Computed values

## CdSbSnI (Pmmn)
PET-OMAD-S (machine-learned potential) results
E_f: -0.19 eV/atom

## SnMoS4 (Imma)
r²SCAN+rVV10 results
remark: doubtful: it includes the strain energy of another functional's geometry
E_f: -0.57 eV/atom

## Mg5ZnS6 (Cmmm)
MACE-MPA-0 (machine-learned potential) results
E_f: -1.27 eV/atom

## HfSiCSn (P3m1)
PET-MAD-S 1.6 (machine-learned potential) results
E_f: 0.62 eV/atom

## CdGe2Br6 (P-3m1)
vdW-DF results
E_f: -1.14 eV/atom

## GeBi2S2Te2 (Imm2)
PET-OMat-S (machine-learned potential) results
E_f: -0.13 eV/atom

## ordered HfS0.5Se1.5 (P-3m1), P-3m1-ordered, unlike-pair fraction 25%
LDA results
remark: doubtful: it includes the strain energy of another functional's geometry
E_f: -1.48 eV/atom

## Ag2GeO3 (Pmmn)
PBE+rVV10L results
remark: doubtful: it includes the strain energy of another functional's geometry
E_f: -0.83 eV/atom

## ordered NaTa0.5Nb0.5O3 (Cm)
PBE results
E_f: -2.59 eV/atom

## InGaAlN3 (P3m1)
RPBE results
E_f: -0.35 eV/atom

## ZrHfSiN (R3m)
PBEsol results
E_f: -1.20 eV/atom

## Hf3Si4C3Ge4 (R3m)
r2SCAN results
remark: doubtful: it includes the strain energy of another functional's geometry
E_f: 0.19 eV/atom

## zinc-blende gallium phosphide (F-43m)
MACE-MPA-0 (machine-learned potential) results
E_f: -0.43 eV/atom
experiment: formation enthalpy -102.5 kJ/mol (zincblende, 300 K)

## ordered ReSSe0.5Te0.5 (P3m1)
PBE results
remark: doubtful: it includes the strain energy of another functional's geometry
E_f: -0.08 eV/atom

## WGeSi (Cm)
SevenNet-l3i5 (machine-learned potential) results
E_f: -0.14 eV/atom

## La2FeAlO6 (P4/mmm)
r2SCAN results
remark: doubtful: it includes the strain energy of another functional's geometry
E_f: -3.15 eV/atom

## CaMgTa2N4 (I-4m2)
PET-OMat-S (machine-learned potential) results
E_f: -1.07 eV/atom

## ordered Cs0.5Li0.5TaO3 (Pmm2)
PBE results
remark: doubtful: it includes the strain energy of another functional's geometry
E_f: -2.60 eV/atom

## PrLiOS (P4/nmm)
PBEsol results
E_f: -2.44 eV/atom

## lanthanum copper oxyselenide (P4/nmm)
r2SCAN results
E_f: -2.26 eV/atom

## YLaAl2O6 (P-3m1)
SevenNet-0+D3(BJ) (machine-learned potential) results
E_f: -3.25 eV/atom

## WVO4 (P-6m2)
PBE+D3(BJ) results
E_f: -1.98 eV/atom

## ordered Si0.5Ge0.5 (I-4m2)
PET-OMAD-S (machine-learned potential) results
E_f: 0.22 eV/atom

## NbSiC2 (P3m1)
r2SCAN results
E_f: -0.03 eV/atom

## W2HfS6 (P3m1)
LDA results
remark: doubtful: it includes the strain energy of another functional's geometry
E_f: -1.12 eV/atom

## Au3Bi2PS6 (P-3m1)
TPSS results
remark: doubtful: it includes the strain energy of another functional's geometry
E_f: 0.10 eV/atom

## RbCuTiN2 (P-4m2)
PBEsol results
E_f: -0.64 eV/atom

## ordered Sn0.25Ge0.25Si0.5O2 (Cmm2)
MACE-MPA-0+D3(BJ) (machine-learned potential) results
E_f: -2.33 eV/atom

## MnP-type nickel monosilicide
PBE results
E_f: -0.50 eV/atom
experiment: formation enthalpy -89.6 kJ/mol (298 K)

## HfMoN2 (P-3m1)
PBEsol results
E_f: -1.05 eV/atom

## ordered AuGa0.25Al1.75 (R3m)
PBEsol results
E_f: -0.43 eV/atom

## K3Co2F9 (P6_3/mmc)
PBE+U results
E_f: -2.63 eV/atom